formula & space group & case & method & remark & result \\
\hline
polar orthorhombic (Pca21) HfO$_{2}$ with Mn on 3.12% of the cation sites and compensating vacancies on 1.56% of the O sites & - & stress-free, one quasi-random Hf31MnO63 cell, uniform polarization reversal with the polar and spacer layers swapping roles & DFT-LDA & not checked against measurements & reaction energy of polarization switching, E$_{final}$ − E$_{initial}$, without dopant rearrangement 18.2 meV per formula unit; ferroelectric polarization P$_{s}$ along c, half of the total reversal 2P_s 54.1 μC/cm² \\
zircon-type hafnium silicate & - & N$_\text{O}$ center, in its lowest form at each charge & HSE06 hybrid DFT & not checked against measurements & lowest principal value of the elastic dipole tensor for q = -1, E$_{F}$ = E$_{VBM}$ (positive = expansive) 3.5 eV; P$_{2}$ (principal elastic dipole components ordered P$_{1}$ ≤ P$_{2}$ ≤ P$_{3}$, positive = expansive), q = -1, E$_{F}$ = E$_{VBM}$ 4.1 eV; highest principal component of the elastic dipole tensor, P$_{max}$ (charge state -1, Fermi level at the valence band maximum, positive for expansion of the host) 7.4 eV \\
orthorhombic antipolar Hf$_{0.5}$Zr$_{0.5}$O$_{2}$ (space group No. 61, Pbca) containing zinc on 9.38% of its cation sites and charge-balancing oxygen vacancies on 4.69% of its O sites & - & stress-free, one quasi-random Zr15Hf14Zn3O61 cell & r²SCAN+rVV10 & - & V per cation 33.27 Å^3 \\
ZrO$_{2}$(-111) (monoclinic, hydroxylated, bridging OH at 4.5 nm⁻²) & - & surface Zr atom (bonded to 6 O, and to Cl of the adsorbate; 1.6 Å below the adsorbate-free surface's top heavy atom; one of 2 alike) beside reacted SiHCl3 (split into Cl2HSi (on O and Zr) and Cl (on Zr)), coverage 0.75 per nm² & r²SCAN ΔSCF on r²SCAN+rVV10 geometries & its lab check passed, but had no case like this; other products may be lower; less sure for a transition metal in a compound & E$_{B}$(Zr 3d5/2) − E$_{B}$(substrate Zr 3d5/2) 0.16 eV; initial-state component of the Zr 3d5/2 binding energy shift with respect to the substrate line 0.11 eV; final-state relaxation term in BE(Zr 3d5/2) − BE(substrate Zr 3d5/2) 0.05 eV \\
clean ruthenium (0001) surface & - & tricarbonyl(1,3-cyclohexadiene)ruthenium adsorbed on a full inhibitor layer of butanethiol (bound by BuSH → C4H9S* + ½ H2; 5.7 per nm²), less one molecule per cell,, 1.57 nm² cell & transition-state theory on optB88-vdW//r²SCAN+rVV10 & not checked against measurements; with estimated vibrations & log10 of the first-order rate constant for molecular desorption in s⁻¹ at 150 °C 11.6; log10 of the first-order rate constant for molecular desorption in s⁻¹ at 250 °C 12.8 \\
IGZO (InGaZnO$_{4}$) & #10 & O$_\text{i}$ center, with its cations ordered, in its lowest form at each charge & DD-r²SCAN & not checked against measurements & Ω$_{rel}$ for q = -2 with E$_{F}$ at the valence-band maximum 5.6 Å^3; defect relaxation volume in charge state -2 at E$_{F}$ = E$_{CBM}$ -1.8 Å^3; linear strain dependence of the formation energy under in-plane biaxial tension on (001), defect charge -2, Fermi level pinned at the valence band edge -284 meV/%; strain derivative of the defect formation energy under uniaxial tension along [100], charge state -2, Fermi level at the VBM -53 meV/% \\
amorphous Si$_{3}$N$_{4}$ with surface densities of 4.3 NH$_{2}$ and 4.3 NH per nm² & - & reaction [C5H9O2]* + Mo(CO)6 → [C5H9O2]Mo(CO)5* + CO at a full inhibitor layer of pivalic acid (bound by tBuCOOH + NH2* → C5H9O2* + NH3; 3.4 per nm²), 1.16 nm² cell, gas at 10 Pa & transition-state theory on optB88-vdW//r²SCAN+rVV10 & not checked against measurements; from a constrained structure, not a true saddle; its edge-sharing tetrahedra may be unusually reactive; one patch of a glass that a learned potential made; the slab has a lower form; with estimated vibrations & log10 of the net turnover frequency in s⁻¹ at 150 °C, neglecting competing reactions -16.0; log10 of the net turnover frequency in s⁻¹ at 250 °C, neglecting competing reactions -13.0; log10 of the net turnover frequency in s⁻¹ at 350 °C, neglecting competing reactions -10.9 \\
gas-phase dissociative attachment (e + InH$_{2}$(OH) → OH⁻ + InH$_{2}$) & - & - & PBE0-D3(BJ)//ωB97X-D3(BJ) & not checked against measurements & thermochemical threshold E$_{th}$(0 K) 2.20 eV \\
silica (SiO$_{2}$) & #152 & α-quartz structure, in tension along [0001], other stresses relaxed & RPBE & not checked against measurements; in r2SCAN an instability sets in before the peak & engineering tensile strain at peak stress 41.1 % \\
a-In–Ga–Zn–O with cation ratio In:Ga:Zn = 1:3:6 & - & O atom (bonded to 1 Ga and 2 Zn; 2.54 Å from the defect) at interstitial H (charge -1; as H on metal; nearest metals Zn at 1.7 Å, In at 1.9 Å, Zn at 2.8 Å, Zn at 2.9 Å and Zn at 3.2 Å) & r2SCAN meta-GGA & such values missed their lab check; a learned potential made the glass; usually not the lowest form at this charge & ¹⁷O quadrupolar coupling constant C_Q 4.69 MHz; quadrupole asymmetry parameter η 0.73 \\
bare TiN(100) versus amorphous SiO2 with 4.1 OH per nm² & - & initial uptake of RuO4 after the inhibitor ethanethiol (100 Pa; a full layer wherever it stays), precursor at 10 Pa & transition-state theory on rev-vdW-DF2//r²SCAN+rVV10 (no better than guessing on published processes) & this method missed its lab check on sticking probabilities; first steps on ideal surfaces, not a film's selectivity; one patch of a glass that a learned potential made; the limits are for a further step that takes 1 s or no time; the slab has a lower form; this approach missed its lab check on selectivity; uptake on TiN(100) is rough & lower limit of log10(uptake rate on TiN(100) / uptake rate on SiO$_{2}$) at 150 °C 12.2; lower limit of log10(uptake rate on TiN(100) / uptake rate on SiO$_{2}$) at 250 °C 10.7; lower limit of log10(uptake rate on TiN(100) / uptake rate on SiO$_{2}$) at 350 °C 9.6; log10 of the TiN(100)/SiO$_{2}$ uptake rate ratio, upper limit, at 150 °C 24.7; log10 of the TiN(100)/SiO$_{2}$ uptake rate ratio, upper limit, at 250 °C 23.1; log10 of the TiN(100)/SiO$_{2}$ uptake rate ratio, upper limit, at 350 °C 21.9 \\
monoclinic hafnium oxide & #14 & In$_\text{Hf}$ center, charge 0, spin 1/2, about C1 symmetry, nucleus: Hf with 7 O at 2.03 to 2.27 Å, 4.68 Å from the atom with the most spin & HSE06 hybrid DFT & a lower, rearranged state exists; the isotropic part lacks core polarization & hafnium-177 hyperfine interaction tensor eigenvalue closest to zero 6.48 MHz; intermediate-magnitude principal value of the ¹⁷⁷Hf hyperfine tensor 6.56 MHz; ¹⁷⁷Hf A-tensor eigenvalue of largest magnitude 9.16 MHz \\
Si & Fd-3m & Ni on Si's site at the Lomer edge dislocation, Burgers vector 1/2⟨110⟩, line along ⟨110⟩, glide plane (001), core structure: 5/7 ring, one defect per 15.4 Å of line & r2SCAN meta-GGA & the crystal between the cell's cores is strongly sheared & distance between Ni and its closest neighboring atom at the core, charge 0 2.18 Å; Löwdin atomic charge of Ni at the dislocation core (defect charge state 0) 0.53 e; distance r from the core center, most stable site, charge state 0 8.5 Å; Voronoi excess volume, before segregation, of its most favourable core site at charge 0 1.3 % \\
[TiCl$_{2}$(H$_{2}$O)$_{4}$]²⁺ + Cl⁻ = [TiCl$_{3}$(H$_{2}$O)$_{3}$]⁺ + H$_{2}$O in aqueous solution & - & - & ωB97M-V/C-PCM//B3LYP-D4 with no outer waters & the same calculation in ωB97M-V/SMD missed its lab check & base-10 logarithm of the binding constant K at 25 °C 15.9 \\
MnP-structured NiSi(010) on both sides of 3.5 O atoms per square nanometre & - & listed from the bottom up, close-packed rows parallel & LAK + Landauer transport & the same calculation in r2SCAN missed its lab check on sharp joins of pure metals; an idealized interface; a lower structure may exist & area-specific resistance 1.33 fΩ m²; mean electron reflection probability 42.4 %; G/A (Landauer) 0.3195 ×10¹⁵ S/m² \\
the product complex of the gas-phase ligand exchange MoO2I2 + SiH(CH3)3 → MoH(O)2I + SiI(CH3)3 & - & singlet & ωB97X-D3(BJ) & - & Si-I internuclear distance for the bond formed in going from reactants to products 2.50 Å; bond order (Mayer) of the Si–I bond formed on going from reactants to products 0.91 \\
silicon carbide (SiC) & #186 & slip by 1/3[2-1-10] on (0001), 4H polytype, in the shuffle set, under 3% tensile strain along the plane's normal, counting the work against that constant stress & HSE06 on r²SCAN geometries & not checked against measurements & γ$_{usf}$, relaxed parallel as well as perpendicular to the slip plane 3949 mJ/m² \\
one H$_{2}$ molecule on free-standing single-layer graphene with one O-substituted nanopore (six C atoms of one ring removed, 6 edge C → O) & - & - & rev-vdW-DF2 on r²SCAN+rVV10 geometries & r2SCAN+rVV10 missed its lab check on the few such cases measured; partly strain, at r2SCAN+rVV10's lattice constant & permeation transition-state energy relative to the gas phase 0.039 eV; diffusion barrier through the sheet, starting from the physisorption site 0.105 eV \\
the aqueous cleavage of the Si-N bond of Si(CH3)(NH2)2-NHSiH3 (a cluster model of SiCN) by HF & - & 3 further explicit waters, etchant at 1 mol/L, associative path & B3LYP-D4/C-PCM & this method missed its lab check; probably overstates the barrier, as another protonated group would leave first; ωB97M-V's Si-N barriers are far below those from measured etch rates & Gibbs free energy increase at 25 °C between the two points that define the ωB97M-V barrier 49.7 kJ mol⁻¹ \\
unsupported (101) nanosheet comprising 6 cationic layers of t-Hf$_{0.5}$Zr$_{0.5}$O$_{2}$ (P42/nmc) & - & indexed on a 3.6 × 3.6 × 5.2 Å cell, Hf and Zr in alternate planes, with 2 H2O taken up on each face per 45 Å² cell & r²SCAN+rVV10 & this method missed its lab check & surface formation energy (mean of both faces, relative to the crystal and free H2O at 0 K) 0.4 J/m^2; adsorption energy per H$_{2}$O relative to the bare film (negative if favorable) -1.515 eV \\
clean Al(111) surface after uptake of 1.2 Br atoms/nm² & - & 0.83 nm² cell & RPBE//r²SCAN+rVV10 & r2SCAN+rVV10 missed its lab check on level shifts & E$_{vac}$ − E$_{F}$ 4.63 eV; shift in work function (ΔΦ) caused by the surface modification 0.61 eV \\
clean TiN(100) & - & inhibitor layer of diethyl disulfide (bound by Et2S2 → 2 C2H5S*), 1.78 nm² cell & RPBE//r²SCAN+rVV10 & r2SCAN+rVV10 missed its lab check on layers' densities and losses; its electronic state is in doubt & saturation uptake per unit area, until sites run out or further molecules gain over 1.3 eV less than the first 2.8 molecules per nm² \\
vacant O site near the interface of SiO$_{2}$ on the (001) surface of Si$_{0.5}$Ge$_{0.5}$ strained to Si & - & 0.9 Å into the Si0.5Ge0.5 from interface 1, total charge +1, reaction: Si-H-Si → Si-Si + H on a nearby anion & HISS & one path at one site in one model; not checked against measurements & E$_{TS}$ − E$_{IS}$ 2.01 eV; energy of the transition state relative to the final state 1.14 eV; energy of reaction (final minus initial state) 0.87 eV \\
MoCl5 adsorbed on Mo(111) & - & - & rev-vdW-DF2 & this method missed its lab check; some starts fell apart, so it may be short-lived & adsorption energy (negative values indicate binding) -6.95 eV; formation energy referenced to solid Mo and gas-phase HCl and H$_{2}$ -7.62 eV \\